Within LDA, ScIn3S6 [No. 11] is found to have a calculated largest gap near E_F of 1.105 eV and a calculated energy separation between the highest filled and lowest empty states of 1.105 eV.
A neutral Ga-on-In antisite in In2Ga2AlN5 [I-4m2] (50-atom cell) was studied in HSE06, where its calculated largest gap near E_F equals 2.015 eV and its calculated energy separation between the highest filled and lowest empty states equals 2.015 eV.
An I-on-Te substitution (6-fold site) in BaZnTe2O7 [No. 40] (1 in every 8 substituted) was studied in HISS, where its calculated largest gap near E_F equals 1.841 eV, its calculated energy separation between the highest filled and lowest empty states equals 1.785 eV, its total spin moment per cell equals 1 μB and its largest on-site spin moment equals 0.177 μB.
V substituting for Zr in Na2ZrTeO6 [R-3] (1 in 4) was studied in HSE06 (remark: doubtful), where its calculated largest gap near E_F equals 2.787 eV.
A neutral H self-interstitial in Sr2PtH6 [No. 64] (supercell of 36 atoms) was studied in r2SCAN (remark: doubtful), where its calculated largest gap near E_F equals 0.402 eV.
Zn2SnGeO6 [No. 146] was studied in rev-vdW-DF2, where its calculated largest gap near E_F equals 1.520 eV and its calculated energy separation between the highest filled and lowest empty states equals 1.520 eV.
A N-on-O substitution (site 1 of 4) in potassium pentavanadate (K3V5O14) [No. 157] (1 in every 28 substituted) was studied in r2SCAN0 (remark: doubtful), where its calculated largest gap near E_F equals 2.371 eV.
Within HSE06, an I-on-Se substitution in a sheet of SbSeCl (1 in every 10 substituted) is found to have a calculated largest gap near E_F of 1.677 eV and a calculated energy separation between the highest filled and lowest empty states of 0.000 eV.
Within HSE06, a S-on-O substitution (next to 1 Cd and 5 Mg) in Mg3CdO4 [No. 65] (1 in every 16 substituted) is found to have a calculated largest gap near E_F of 3.678 eV and a calculated energy separation between the highest filled and lowest empty states of 3.678 eV.
Within mBEEF, Mn2SnS4 [No. 65] is found to have a calculated largest gap near E_F of 0.771 eV and a calculated energy separation between the highest filled and lowest empty states of 0.771 eV.
Within r2SCANh, a neutral S-site vacancy in KVS2O8 [No. 148] (supercell of 36 atoms) (remark: doubtful: the moment doesn't fit the electron count, so bands are partly filled on this k-mesh) is found to have a calculated largest gap near E_F of 1.575 eV, a calculated energy separation between the highest filled and lowest empty states of 0.000 eV, a total spin moment per cell of 3.5 μB and a largest on-site spin moment of 1.669 μB.
geikielite (magnesium metatitanate) [No. 148] was studied in B1WC, where its calculated largest gap near E_F equals 5.105 eV and its calculated energy separation between the highest filled and lowest empty states equals 5.105 eV. Measurements on it find a band gap of 3.7 eV (298 K).